DFT results

## Ag2MnCr2S6 [C2/m]
WC results
largest local spin magnetic moment μ_spin: 3.178 Bohr magnetons

## AlGa₄La [Cmcm], (110) facet, 4.3-Å-thick slab
r2SCAN+SOC results
remark: doubtful: it includes the strain energy of another functional's geometry
E_surf: 0.8 J/m2